DFT results

## (001)-oriented tetragonal Mn3CoAl4 surface (P4/mmm, tetragonal), Mn-terminated, with Al, Mn and Al beneath
r²SCAN results
work function φ: 3.70 eV